First-principles data

[PBEsol ΔSCF on r2SCAN+rVV10 geometries] hydroxyl-covered m-HfO2(-111) with terminal OH at 2.3/nm², bridging OH at 2.3/nm² and H2O at 2.3/nm², C atom (bonded to O and 2 C; one of 2 alike) of intact adsorbed acetylacetone (enol), coverage = 0.76/nm2 (remark: not checked against measurements; at best metastable, as a reacted form is lower; less sure, as electrons probably drifted into a level that the hole pulls down): C 1s BE shift vs. C bound to O and 2 C in Hacac vapor, r(C–O) 1.25 Å, r(C–C) 1.43–1.50 Å = -0.18 eV